Simulation summary

## bare molybdenum (110) substrate, band of the antisymmetric W-F stretch of F bonded to Mo and W (the higher in wavenumber of 2 such; one mode per cell) at the reacting site before the step WF4* → WF3* + F* (earlier: WF6 dissociates at its bond to F, then the fragment gives F to the face), simulation cell of 1.1 nm²
r2SCAN+rVV10 results
remark: not checked against measurements
I$_{IR}$ per cell (E ⊥ surface): 1.4 km/mol

## ζ-niobium pentoxide, Ag-for-Nb substitution
DD-RSH-CAM results
remark: less sure for a partly filled d or f shell; an unsure finite-size correction
(+5/+6) level relative to the valence band maximum: 1.75 eV
(+5/+6) level's depth below the conduction band minimum: 3.06 eV

## SiHCl3 adsorbed on bare Ti(0001), coverage 0.84 per nm², reacted: split into SiH (on Ti) and 3 × Cl (on Ti), 3 Si-Cl bonds opened
rev-vdW-DF2 results
remark: the same calculation in r2SCAN+rVV10 missed its lab check; the program warned about an electronic state; other products may be lower
reaction energy for chemisorption from the gas, with reaction at the surface (negative = exothermic): -7.39 eV

## amorphous InGaZnO4, Ga atom (bonded to 4 O; 3.24 Å from the defect) at an O vacancy with one H 4.2 Å away (charge -1; as H on metal; the missing O was bonded to 2 In, 1 Ga and 1 Zn; the metals nearest to the vacant site are In at 1.6 Å, In at 2.0 Å, Zn at 2.2 Å, Ga at 3.3 Å and Ga at 3.4 Å)
DFT (r2SCAN) results
remark: not checked against measurements; a learned potential made the glass; metals trap two of the electrons, and in HSE06 such forms are almost never as stable as charge +1; without the cell's charged background, about 0.2 eV higher per unit of positive charge; with the core hole its sign may differ
Ga 1s BE shift (initial state only) vs. mean Ga BE of the defect-free film: -0.10 eV
ΔE$_B$(Ga 1s, initial state) with respect to the same site in the defect-free cell: 0.16 eV